DFT results

According to PBEsol, Ni2Si (P63/mmc) (on the lattice of Pt2Si) has a net magnetization of 0.0 μB per atom.
According to PBEsol, Mn2Ni2PdCu (P4/mmm, tetragonal) has a net magnetization of 1.5 μB per atom.
According to r2SCAN, Fe7Ni (Pmmm, orthorhombic) (-1.5% (001) biaxial strain) has a net magnetization of 2.5 μB per atom.
At the MS-B86bl level, CoRuAs (F-43m, cubic) (remark: doubtful) shows a net magnetization of 0.0 μB per atom.